Relaxed structures from a DFT study of Si on Al's site next to a vacancy of As in AlAs (F-43m)

They can include metastable forms and reference structures, such as a clean host or a free molecule. Learned potentials proposed many of the starting structures, and made any amorphous part.

A periodic cell (Al127As127Si, charge -1, net moment 1 μB), relaxed in HSE06:
255
Lattice="-11.3653 11.3653 11.3653 11.3653 -11.3653 11.3653 11.3653 11.3653 -11.3653" pbc="T T T"
Al 11.361 11.346 -11.346
As 12.776 9.914 -9.915
Al 8.536 11.336 -8.508
Al 11.41 8.447 -8.447
As 7.15 7.08 -7.08
As 9.963 9.906 -7.085
As 12.797 7.003 -7.003
Al 5.707 5.672 -5.673
Al 5.721 11.326 -5.682
Al 11.374 11.344 -5.673
Al 8.519 14.198 -5.693
Al 8.653 8.396 -5.634
Al 12.04 5.238 -5.237
As 7.128 4.255 -4.255
As 18.451 4.267 -4.267
As 10.15 6.909 -4.282
As 4.271 7.101 -4.266
As 7.168 9.882 -4.278
As 12.791 9.92 -4.261
As 4.283 12.762 -4.269
As 9.944 12.781 -4.269
As 7.102 15.622 -4.267
Al 13.97 5.698 -3.14
Si 11.408 3.023 -3.024
Al 16.971 2.869 -2.869
Al 8.591 5.669 -2.853
Al 5.692 2.846 -2.846
Al 2.844 5.686 -2.845
Al 5.709 8.51 -2.845
Al 11.35 8.486 -2.843
Al 2.849 11.361 -2.84
Al 8.526 11.353 -2.846
Al 5.681 14.201 -2.842
As 15.472 4.324 -1.574
As 12.66 1.506 -1.506
As 1.413 1.411 -1.411
As 7.085 1.411 -1.411
As 18.425 1.446 -1.446
As 9.948 4.17 -1.429
As 4.263 4.263 -1.424
As 1.42 7.103 -1.42
As 7.132 7.081 -1.432
As 12.786 7.086 -1.439
As 4.274 9.934 -1.427
As 9.947 9.941 -1.427
As 1.424 12.784 -1.421
As 7.104 12.78 -1.425
As 4.257 15.622 -1.422
Al 14.157 2.872 -0.082
Al 16.957 5.671 -0.085
Al 5.668 -0.005 0.005
Al 11.343 0.026 -0.026
Al 17.037 0.009 -0.009
Al 2.838 2.844 -0.004
Al 8.51 2.814 0.017
Al 19.864 2.837 -0.01
Al 5.691 5.684 -0.007
Al 11.362 5.657 -0.038
Al 2.842 8.527 0.001
Al 8.525 8.522 -0.007
Al 14.197 8.506 -0.014
Al -0.003 11.368 0.004
Al 5.679 11.365 0.001
Al 11.363 11.361 -0.003
Al 2.832 14.212 0.012
Al 0.009 17.038 0.021
Al 2.834 19.893 0
As 7.104 -1.419 1.419
As 12.782 -1.4 1.399
As 18.465 -1.419 1.419
As 4.253 1.425 1.421
As 9.938 1.412 1.439
As 15.59 1.445 1.369
As 21.293 1.413 1.42
As 1.415 4.261 1.42
As 7.098 4.262 1.425
As 12.778 4.261 1.413
As 18.415 4.271 1.37
As 4.265 7.105 1.419
As 9.945 7.086 1.4
As 15.619 7.097 1.412
As 7.102 9.942 1.419
As 12.786 9.94 1.415
As 1.421 9.95 1.425
As -1.418 12.792 1.424
As 4.258 12.785 1.423
As 9.941 12.784 1.422
As 1.426 15.626 1.445
As -1.402 18.45 1.459
Al 5.68 -2.835 2.835
Al 11.37 -2.831 2.831
Al 2.834 0 2.838
Al 14.214 0.007 2.824
Al -0.01 2.836 2.837
Al 5.676 2.843 2.845
Al 11.368 2.842 2.841
Al 17.03 2.834 2.813
Al 2.839 5.685 2.839
Al 8.523 5.686 2.839
Al 14.199 5.677 2.834
Al -0.006 8.536 2.85
Al 5.678 8.533 2.847
Al 11.359 8.515 2.829
Al -2.84 11.372 2.843
Al 8.513 11.367 2.847
Al 5.68 14.212 2.839
Al 2.856 17.084 2.849
Al 17.084 -2.859 2.859
Al 8.52 -0.006 2.852
Al 2.832 11.379 2.86
Al -0.015 14.208 2.879
Al -2.712 16.999 2.969
As 18.463 1.412 4.245
As -1.439 4.264 4.244
As 4.277 15.647 4.237
As 7.112 -4.252 4.251
As 12.788 -4.257 4.257
As 4.27 -1.401 4.25
As 9.95 -1.422 4.266
As 15.64 -1.424 4.251
As 1.411 1.418 4.263
As 7.103 1.427 4.266
As 12.793 1.418 4.26
As 4.256 4.265 4.266
As 9.945 4.266 4.263
As 15.626 4.256 4.255
As 1.418 7.106 4.261
As 7.099 7.108 4.263
As 12.783 7.104 4.259
As 9.939 9.941 4.257
As -1.42 9.965 4.279
As 4.253 9.953 4.268
As -4.234 12.797 4.284
As 1.421 12.804 4.28
As 7.09 12.791 4.267
As -1.216 15.647 4.456
Al 2.856 -2.849 5.646
Al 5.678 -5.665 5.665
Al 11.364 -5.681 5.68
Al 8.524 -2.839 5.684
Al 14.216 -2.841 5.678
Al 5.682 0.006 5.684
Al 11.37 0.001 5.684
Al 2.836 2.838 5.682
Al 8.525 2.847 5.686
Al 14.217 2.831 5.684
Al -0.007 5.679 5.674
Al 5.68 5.687 5.687
Al 11.358 5.691 5.686
Al 17.045 5.679 5.678
Al -2.842 8.526 5.679
Al 2.834 8.531 5.688
Al 8.492 8.553 5.688
Al -5.674 11.372 5.681
Al -0.003 11.403 5.708
Al 11.359 11.365 5.681
Al 5.592 11.45 5.694
Al -2.775 14.218 5.697
Al 8.511 14.211 5.688
Al 2.605 14.505 5.668
As 4.107 12.939 7.041
As 12.784 -7.105 7.105
As 9.942 -4.265 7.105
As 4.277 -4.237 7.083
As 7.106 -1.412 7.104
As 12.79 -1.424 7.103
As 4.257 1.422 7.108
As 9.948 1.424 7.104
As 1.421 4.265 7.105
As 7.102 4.266 7.108
As 12.786 4.26 7.1
As -1.42 7.102 7.099
As 4.261 7.11 7.109
As 9.926 7.121 7.101
As 15.622 7.099 7.1
As -4.267 9.94 7.103
As 12.781 9.945 7.104
As 1.412 9.952 7.104
As 7.05 9.995 7.094
As -7.102 12.789 7.102
As 9.936 12.784 7.106
As -1.418 12.794 7.195
Al 11.36 -8.529 8.528
Al 8.511 -5.689 8.519
Al 5.68 -2.839 8.518
Al 11.363 -2.842 8.524
Al 2.832 -0.013 8.518
Al 8.525 0.005 8.526
Al 0 2.836 8.52
Al 5.681 2.842 8.529
Al 11.365 2.845 8.529
Al -2.84 5.679 8.518
Al 2.852 5.681 8.534
Al 8.519 5.693 8.532
Al 14.201 5.683 8.527
Al -5.689 8.52 8.522
Al 0.002 8.524 8.523
Al 11.355 8.528 8.529
Al 5.665 8.552 8.531
Al 2.792 11.447 8.493
Al 8.499 11.375 8.529
Al -2.856 11.348 8.551
As 9.936 -7.106 9.947
As 7.09 -4.267 9.939
As 4.259 -1.423 9.946
As 9.941 -1.422 9.947
As 1.424 1.421 9.946
As -1.417 4.261 9.941
As 9.944 4.269 9.949
As -4.262 7.099 9.938
As 1.427 7.105 9.948
As 12.776 7.102 9.947
As -7.112 9.944 9.94
As 4.224 9.996 9.92
As 7.104 1.425 9.951
As 4.283 4.269 9.968
As 7.098 7.12 9.953
As -1.427 9.926 9.953
As 9.928 9.945 9.952
Al 11.359 -5.681 11.366
Al 8.513 -2.847 11.363
Al 5.679 -0.002 11.365
Al -2.84 2.839 11.36
Al 2.849 2.84 11.37
Al 8.526 2.846 11.377
Al -5.683 5.681 11.359
Al 0.005 5.681 11.364
Al 5.721 5.682 11.404
Al -2.846 8.513 11.371
Al 2.848 8.541 11.359
Al 8.536 8.508 11.395
As 9.939 -4.258 12.789
As 7.102 -1.42 12.788
As 4.274 1.426 12.797
As -4.259 4.261 12.777
As 1.425 4.262 12.789
As 7.168 4.277 12.849
As -7.095 7.115 12.766
As -1.415 7.099 12.787
As 4.275 7.114 12.79
Al 8.492 -5.688 14.177
Al 5.678 -2.847 14.198
Al 2.842 -0.001 14.203
Al -0.002 2.841 14.207
Al 5.709 2.845 14.22
Al -2.841 5.682 14.204
Al 2.851 5.687 14.206
As 7.099 -4.263 15.623
As 4.265 -1.419 15.625
As 1.42 1.42 15.627
As -1.424 4.26 15.63
As 4.271 4.266 15.629
Al 2.839 -2.839 17.046
Al 2.844 2.845 17.045
Al 2.838 0.004 19.886

A periodic cell (Al127As127Si, charge +2), relaxed in DD-r2SCAN (12.1% exact exchange):
255
Lattice="-11.3351 11.3351 11.3351 11.3351 -11.3351 11.3351 11.3351 11.3351 -11.3351" pbc="T T T"
Al 11.087 8.29 -8.29
As 12.78 7.085 -7.085
As 9.895 9.961 -7.068
Al 11.318 5.65 -5.65
Al 8.472 8.49 -5.645
As 12.757 4.252 -4.251
As 7.078 4.248 -4.248
As 9.915 7.087 -4.248
As 7.076 9.925 -4.246
Al 5.657 2.833 -2.833
Al 11.331 2.833 -2.833
Al 16.995 2.84 -2.839
Al 8.492 5.662 -2.828
Al 14.166 5.669 -2.826
Al 5.659 8.496 -2.831
Al 11.325 8.494 -2.812
Al 8.499 11.334 -2.827
Al 5.672 14.164 -2.842
As 7.087 1.421 -1.421
As 12.751 1.419 -1.419
As 18.41 1.42 -1.419
As 4.231 4.236 -1.416
As 9.918 4.253 -1.418
As 15.585 4.251 -1.416
As 7.076 7.079 -1.416
As 12.752 7.083 -1.411
As 4.249 9.919 -1.418
As 9.912 9.918 -1.41
As 7.082 12.754 -1.416
As 4.248 15.583 -1.419
Al 5.714 -0.007 0.007
Al 11.339 0 0
Al 16.988 0.006 -0.006
Al 2.786 2.838 -0.014
Al 8.508 2.836 0.001
Al 14.165 2.836 -0.001
Al 5.653 5.664 0
Al 11.333 5.666 0.005
Al 2.831 8.504 -0.001
Al 8.493 8.497 0.004
Al -0.001 11.331 0
Al 5.669 11.33 -0.001
Al 2.84 14.147 -0.009
Al 0.006 16.956 0.007
Si 0.18 -0.18 0.181
As 7.113 -1.416 1.416
As 12.751 -1.418 1.418
As 18.405 -1.414 1.415
As 4.267 1.44 1.374
As 9.924 1.423 1.417
As 15.581 1.419 1.416
As 1.414 4.264 1.415
As 7.088 4.258 1.41
As 12.752 4.252 1.417
As 4.25 7.088 1.417
As 9.916 7.085 1.416
As 1.418 9.919 1.418
As 7.083 9.918 1.417
As 4.252 12.746 1.417
As 1.415 15.557 1.416
Al 5.71 -2.823 2.823
Al 11.34 -2.837 2.838
Al 16.988 -2.834 2.834
Al 8.523 0.01 2.841
Al 14.165 0.001 2.832
Al 19.831 0.014 2.787
Al -0.015 2.838 2.787
Al 11.338 2.841 2.838
Al 17.003 2.834 2.825
Al 5.69 2.863 2.846
Al 2.834 5.681 2.834
Al 8.504 5.675 2.839
Al 14.17 5.667 2.831
Al -0.002 8.504 2.832
Al 5.668 8.504 2.836
Al 11.333 8.503 2.831
Al 2.837 11.33 2.838
Al 8.499 11.336 2.831
Al -0.01 14.147 2.841
Al 5.666 14.162 2.832
Al 2.822 16.96 2.823
Al 3.044 0.247 3.045
As 4.249 -1.445 4.25
As 7.086 1.42 4.249
As 18.433 1.416 4.232
As -1.417 4.236 4.232
As 15.588 4.249 4.246
As 12.751 7.085 4.247
As 9.915 9.919 4.247
As -1.42 15.583 4.249
As 12.75 -4.259 4.259
As 7.084 -4.25 4.25
As 18.412 -4.25 4.25
As 9.923 -1.417 4.253
As 15.581 -1.416 4.25
As 1.374 1.439 4.267
As 12.75 1.418 4.25
As 4.249 4.258 4.25
As 9.918 4.259 4.256
As 1.416 7.088 4.25
As 7.085 7.089 4.254
As -1.419 9.919 4.25
As 4.258 9.92 4.259
As 1.416 12.746 4.253
As 7.083 12.752 4.251
As 4.249 15.586 4.25
Al 5.665 -5.666 5.666
Al 11.334 -5.678 5.678
Al 16.993 -5.673 5.673
Al 2.822 -2.823 5.71
Al 8.508 -2.832 5.667
Al 14.165 -2.836 5.669
Al 0.006 -0.007 5.715
Al 5.684 0.017 5.685
Al 11.339 0.002 5.669
Al 17.005 0 5.654
Al -2.834 2.833 5.658
Al 8.506 2.843 5.673
Al 14.173 2.831 5.66
Al 2.845 2.862 5.69
Al -0.001 5.664 5.654
Al 5.672 5.677 5.673
Al 11.334 5.682 5.671
Al -2.832 8.496 5.66
Al 2.835 8.504 5.669
Al 8.5 8.51 5.669
Al -0.002 11.33 5.669
Al 5.677 11.336 5.678
Al -2.843 14.164 5.673
Al 2.831 14.162 5.667
As 7.08 -7.081 7.081
As 12.745 -7.106 7.107
As 9.918 -4.251 7.084
As 15.58 -4.254 7.086
As 4.249 -4.25 7.085
As 1.415 -1.416 7.114
As 7.083 -1.422 7.084
As 12.752 -1.417 7.083
As -1.422 1.421 7.088
As 4.248 1.42 7.087
As 9.916 1.416 7.082
As 15.59 1.417 7.076
As -4.249 4.248 7.079
As 12.744 4.246 7.077
As 1.409 4.258 7.089
As 7.086 4.257 7.087
As -1.417 7.079 7.076
As 4.253 7.089 7.086
As 9.918 7.103 7.099
As -4.247 9.925 7.077
As 1.417 9.918 7.083
As 7.106 9.925 7.107
As -1.417 12.754 7.082
As 4.25 12.752 7.084
Al 11.307 -8.518 8.519
Al 8.495 -5.661 8.496
Al 14.159 -5.668 8.501
Al 5.666 -2.832 8.509
Al 11.333 -2.831 8.5
Al 2.84 0.01 8.523
Al 8.502 0.003 8.502
Al 14.173 -0.004 8.494
Al 0 2.836 8.508
Al 5.672 2.843 8.507
Al 11.335 2.827 8.5
Al 14.18 5.645 8.473
Al -2.829 5.662 8.493
Al 2.838 5.675 8.504
Al 8.501 5.677 8.502
Al -5.646 8.49 8.473
Al 0.003 8.497 8.494
Al 5.668 8.51 8.501
Al 11.32 8.549 8.497
Al -2.827 11.334 8.5
Al 2.83 11.336 8.5
Al 8.518 11.363 8.519
As 9.915 -7.076 9.916
As 7.083 -4.251 9.919
As 12.751 -4.247 9.916
As 4.252 -1.417 9.924
As 9.915 -1.417 9.916
As 1.416 1.423 9.925
As 7.082 1.416 9.917
As 12.751 1.411 9.912
As 9.913 4.248 9.914
As -1.419 4.253 9.919
As 4.255 4.259 9.919
As -4.249 7.087 9.916
As 1.415 7.085 9.917
As 7.098 7.103 9.919
As 12.709 7.068 9.896
As -1.411 9.918 9.912
As 4.246 9.919 9.916
As -7.068 9.961 9.896
As 12.672 -9.989 9.989
As 9.988 9.998 9.989
Al -8.291 8.29 11.088
Al 8.518 -8.518 11.308
Al 5.677 -5.678 11.335
Al 11.328 -5.654 11.329
Al 2.837 -2.837 11.341
Al 8.499 -2.831 11.334
Al -0.001 0 11.339
Al 5.669 0.002 11.34
Al -2.833 2.833 11.332
Al 2.838 2.841 11.339
Al 8.499 2.827 11.336
Al -5.651 5.65 11.319
Al 0.004 5.666 11.334
Al 5.67 5.682 11.335
Al -2.812 8.494 11.326
Al 2.83 8.503 11.334
Al 8.496 8.548 11.321
As 9.988 -9.989 12.673
As 7.106 -7.106 12.746
As 7.076 4.246 12.745
As 9.895 7.068 12.71
As 4.258 -4.259 12.751
As 9.915 -4.247 12.751
As 1.418 -1.418 12.751
As 7.083 -1.417 12.753
As -1.42 1.419 12.752
As 4.249 1.418 12.751
As 9.912 1.411 12.752
As -4.252 4.251 12.758
As 1.417 4.252 12.753
As -7.086 7.085 12.781
As -1.412 7.083 12.752
As 4.246 7.085 12.752
Al 8.5 -5.668 14.16
Al 5.668 -2.836 14.166
Al 2.831 0.001 14.166
Al 8.493 -0.004 14.174
Al -0.002 2.836 14.166
Al 5.659 2.831 14.174
Al 8.472 5.645 14.181
Al -2.827 5.669 14.167
Al 2.83 5.667 14.171
As 7.085 -4.254 15.581
As 4.25 -1.416 15.582
As 1.416 1.419 15.582
As 7.076 1.417 15.591
As 4.245 4.249 15.589
As -1.417 4.251 15.586
Al 5.672 -5.673 16.994
Al 2.834 -2.834 16.989
Al -0.007 0.006 16.989
Al 5.653 0 17.006
Al -2.84 2.84 16.996
Al 2.824 2.834 17.004
As 4.249 -4.25 18.413
As 1.414 -1.414 18.406
As -1.42 1.42 18.411
As 4.231 1.416 18.434
Al 2.786 0.014 19.832

A periodic cell (Al127As127Si), relaxed in DD-r2SCAN (12.1% exact exchange):
255
Lattice="-11.3351 11.3351 11.3351 11.3351 -11.3351 11.3351 11.3351 11.3351 -11.3351" pbc="T T T"
Al 11.313 8.479 -8.465
Al 8.498 11.333 -8.499
As 9.891 9.905 -7.071
As 7.084 12.757 -7.083
Al 8.482 8.493 -5.659
Al 14.132 8.479 -5.645
Al 11.313 11.299 -5.645
As 9.919 7.086 -4.252
As 4.249 7.083 -4.249
As 15.585 7.078 -4.244
As 7.077 9.926 -4.249
As 12.738 9.905 -4.224
As 4.247 12.756 -4.249
As 9.912 12.751 -4.244
Al 5.694 2.86 -2.859
Al 17.007 2.833 -2.833
Al 2.838 5.661 -2.827
Al 8.507 5.674 -2.84
Al 14.171 5.661 -2.827
Al 5.661 8.511 -2.837
Al 11.326 8.493 -2.815
Al 8.494 11.338 -2.827
Al 5.666 14.174 -2.833
Al 2.831 17.024 -2.818
As 18.424 1.415 -1.416
As 7.092 1.457 -1.424
As 15.59 4.246 -1.412
As 4.29 4.258 -1.425
As 9.943 4.267 -1.433
As 1.424 7.072 -1.408
As 7.1 7.11 -1.432
As 12.759 7.083 -1.409
As 4.244 9.922 -1.415
As 9.916 9.926 -1.409
As 7.079 12.757 -1.412
As 4.248 15.591 -1.416
As 1.429 18.453 -1.391
As 1.539 1.424 -1.299
Al 11.332 0.003 0.005
Al 14.17 2.83 0.004
Al 8.526 2.86 -0.027
Al 0.072 5.595 0.012
Al 5.694 5.693 -0.027
Al 11.345 5.671 0.006
Al 2.837 8.498 0.004
Al 8.504 8.511 0.006
Al 5.664 11.337 0.004
Al 2.827 14.168 -0.008
Al 0.001 17.01 -0.002
Al 0.05 -0.003 0.05
Al 5.542 0.339 0.126
Al 3.17 2.71 0.123
As 6.965 -1.293 1.41
As -1.41 1.409 1.425
As 9.91 1.422 1.412
As 15.589 1.415 1.419
As 1.539 4.132 1.41
As 12.755 4.249 1.423
As 7.092 4.258 1.377
As -1.373 7.04 1.41
As 4.255 7.077 1.412
As 9.916 7.083 1.419
As 1.413 9.918 1.415
As 7.082 9.922 1.423
As 4.248 12.756 1.419
As 1.416 15.586 1.412
As 1.425 -1.408 1.535
Al 5.544 2.709 2.497
Si 2.938 0.104 2.73
Al 5.617 -2.783 2.837
Al 11.324 -2.828 2.832
Al 8.477 0.007 2.827
Al 14.167 0 2.834
Al 0.05 2.784 2.837
Al 11.332 2.83 2.831
Al 17.001 2.842 2.84
Al 2.841 5.643 2.827
Al -2.813 5.652 2.836
Al 8.494 5.661 2.829
Al 14.17 5.67 2.84
Al 0.005 8.491 2.832
Al 5.663 8.498 2.831
Al 11.334 8.501 2.839
Al -2.832 11.329 2.832
Al 2.833 11.333 2.834
Al 8.503 11.337 2.84
Al 0.001 14.165 2.828
Al 5.675 14.168 2.84
Al 2.831 17 2.836
As 6.966 1.424 4.128
As 4.257 4.132 4.128
As 7.058 -4.217 4.239
As 4.133 -1.409 4.243
As 9.904 -1.408 4.242
As 1.425 1.299 4.243
As -1.384 4.225 4.239
As 9.905 4.243 4.243
As 1.425 7.07 4.242
As 7.076 7.072 4.243
As -1.419 15.579 4.243
As 12.743 -4.25 4.252
As 15.583 -1.417 4.251
As 12.751 1.42 4.254
As 15.59 4.266 4.268
As -4.239 7.078 4.252
As 12.751 7.085 4.259
As -1.417 9.91 4.252
As 4.253 9.918 4.254
As 9.918 9.918 4.259
As 1.416 12.75 4.251
As 7.099 12.756 4.267
As 4.255 15.586 4.252
As 1.403 18.393 4.264
Al 5.617 -0.003 5.617
Al 2.83 2.784 5.617
Al 8.428 2.822 5.595
Al 5.655 5.595 5.595
Al 5.669 -5.66 5.666
Al 11.335 -5.672 5.677
Al 8.493 -2.829 5.663
Al 14.163 -2.834 5.668
Al 11.324 0.002 5.662
Al 16.999 0.006 5.666
Al -2.827 2.836 5.666
Al 14.166 2.843 5.672
Al -5.668 5.693 5.693
Al 0.005 5.66 5.663
Al 11.326 5.663 5.667
Al -2.839 8.502 5.677
Al 2.835 8.491 5.662
Al 8.496 8.492 5.667
Al -5.672 11.338 5.671
Al -0.001 11.33 5.668
Al 5.676 11.333 5.672
Al -2.831 14.163 5.658
Al 2.839 14.165 5.666
Al -0.009 16.984 5.676
As 9.874 1.424 7.04
As 4.257 7.04 7.04
As 7.092 -7.08 7.087
As 12.759 -7.093 7.097
As 9.914 -4.249 7.083
As 7.058 -1.405 7.051
As 12.743 -1.418 7.084
As 4.243 1.409 7.077
As 1.429 4.225 7.051
As 7.069 4.236 7.064
As -4.247 4.259 7.087
As 12.75 4.263 7.092
As -7.078 7.129 7.129
As -1.416 7.081 7.083
As 9.919 7.086 7.088
As -4.259 9.926 7.097
As 1.416 9.91 7.084
As 7.096 9.917 7.091
As 4.254 12.749 7.086
As -7.08 12.757 7.092
As -1.419 12.751 7.086
As -4.235 15.602 7.059
As 1.424 15.579 7.086
Al 8.517 -5.675 8.509
Al 5.669 -2.832 8.495
Al 11.335 -2.843 8.506
Al 2.831 -0.002 8.504
Al 8.485 -0.002 8.481
Al 14.162 0.002 8.499
Al 0.001 2.836 8.494
Al 5.658 2.825 8.494
Al 11.309 2.834 8.476
Al -2.842 5.684 8.509
Al 2.831 5.652 8.48
Al 8.493 5.66 8.486
Al -0.009 8.502 8.506
Al 5.667 8.476 8.476
Al 11.34 8.506 8.509
Al -8.494 11.342 8.526
Al -2.841 11.34 8.509
Al 2.835 11.329 8.499
Al 8.522 11.333 8.517
Al 0.01 14.163 8.498
Al 11.407 -8.514 8.574
Al -5.68 8.574 8.575
As 9.938 -7.099 9.933
As 7.092 -4.253 9.915
As 4.255 -1.418 9.919
As 9.911 -1.418 9.907
As 1.416 1.422 9.919
As 7.083 1.415 9.913
As 12.735 1.421 9.903
As 4.248 4.25 9.913
As -1.42 4.259 9.915
As 9.915 4.255 9.911
As -4.266 7.105 9.933
As 1.415 7.078 9.907
As 7.088 7.082 9.911
As -1.43 9.926 9.927
As 4.254 9.902 9.903
As 9.951 9.93 9.944
As 1.42 12.746 9.92
As -7.078 10.042 10.037
Al 8.508 -8.51 11.344
Al 5.672 -5.668 11.336
Al 8.527 -2.859 11.335
Al 2.839 -2.832 11.339
Al 0.001 0.006 11.339
Al 5.675 -0.006 11.336
Al 11.33 -0.002 11.327
Al -2.834 2.839 11.336
Al 2.827 2.842 11.336
Al 8.501 2.833 11.33
Al -5.677 5.675 11.344
Al -0.026 5.693 11.335
Al 5.666 5.667 11.33
Al 2.831 8.497 11.327
Al 8.508 8.503 11.333
Al -2.907 8.574 11.348
Al 5.666 11.329 11.327
Al -8.505 8.552 11.385
As 7.1 -1.433 12.748
As 4.248 1.415 12.749
As 9.916 1.414 12.748
As 7.079 4.246 12.747
As 1.4 4.266 12.748
As -1.462 7.129 12.745
As 4.247 7.083 12.748
As 1.416 9.915 12.75
As 7.084 9.917 12.747
As 7.089 -7.085 12.754
As 4.254 -4.252 12.755
As 1.416 -1.417 12.754
As -1.419 1.421 12.755
As -4.252 4.256 12.754
As -7.092 7.092 12.76
As 9.912 7.079 12.753
Al 5.676 -2.838 14.171
Al 2.833 0 14.171
Al -0.005 2.843 14.171
Al 5.664 2.83 14.167
Al -2.85 5.689 14.171
Al 2.827 5.67 14.167
Al 8.494 5.661 14.166
Al 5.664 8.503 14.163
As 4.253 -1.42 15.586
As 1.413 1.42 15.586
As 7.082 1.411 15.582
As 4.244 4.249 15.582
As -1.424 4.263 15.588
As 7.077 7.083 15.579
Al 2.835 -2.828 17.014
Al 0.005 0.002 17.013
Al -2.809 2.834 17.028
Al 2.837 2.829 17.006
Al 5.661 5.671 16.993
As 1.425 -1.408 18.434
As -1.373 1.424 18.464
